Simulation summary

Crystal  Symmetry  System  Method  Remark  ΔQ in the one-dimensional configuration coordinate diagram (+1/0) [amu^½ Å]  max. atomic displacement, +1/0 [Å]
monoclinic HfO2  P21/c  F_i, N↑ − N↓ equivalent to 2 μB at q = +1 and 1 μB at q = 0, higher-lying local minimum at q = 0  HSE  the same atoms are lower as another defect  3.58  0.39